First-principles data

compound & system & theory & remark & log10 of the stability constant at 25 °C \\
\hline
ligand exchange reaction [Ce(H2O)8]³⁺ + C2H4NO2⁻ → [Ce(C2H4NO2)(H2O)7]²⁺ + H2O in water & ligand, in any protonation state: glycinate & PBE0-D3(BJ)/SMD//B3LYP-D4 with no outer waters & the same calculation in ωB97M-V/SMD missed its lab check; the method's mean absolute error on like measurements is 8.8 log units & 7.1 \\
aqueous complex formation ([Cu(H2O)6]^2+ + H2PO2^- = [Cu(H2PO2)(H2O)5]^+ + H2O) & ligand, in any protonation state: hypophosphite & PBE0-D3(BJ)/SMD//B3LYP-D4 with no outer waters & the same calculation in ωB97M-V/SMD missed its lab check; the method's mean absolute error on like measurements is 8.8 log units & 8.8 \\
reaction of [Mn(H2O)6]²⁺ with C5H7O2⁻ in water to give [Mn(C5H7O2)(H2O)4]⁺ and 2 H2O & ligand, in any protonation state: acetylacetonate & r²SCAN-D4/SMD//B3LYP-D4 with 12 explicit outer waters & the same calculation in ωB97M-V/SMD missed its lab check; the method's mean absolute error on like measurements is 1.9 log units & 8.2 \\
the aqueous equilibrium [Zn(H2O)6]²⁺ + C3H5NO2S²⁻ ⇌ [Zn(C3H5NO2S)(H2O)2] + 4 H2O & ligand, in any protonation state: L-cysteinate & PBE0-D3(BJ)/SMD//B3LYP-D4 with 12 explicit outer waters & the same calculation in ωB97M-V/SMD missed its lab check; the method's mean absolute error on like measurements is 2.2 log units & 16.3 \\